{"formula": "tungsten dinitride (WN₂)", "sg": "P6₄22", "xc": "r2SCAN meta-GGA", "elastic constant (C11) [GPa]": 148, "elastic constant (C12) [GPa]": 84.4, "elastic constant (C13) [GPa]": 96.9, "elastic constant (C33) [GPa]": 159, "elastic constant (C44) [GPa]": 13.7}
{"formula": "zinc diphosphide (ZnP₂)", "sg": "Pna2₁", "xc": "r2SCAN meta-GGA", "elastic constant (C11) [GPa]": 136, "elastic constant (C12) [GPa]": 49.1, "elastic constant (C13) [GPa]": 49.0, "elastic constant (C22) [GPa]": 129, "elastic constant (C23) [GPa]": 55.7, "elastic constant (C33) [GPa]": 124}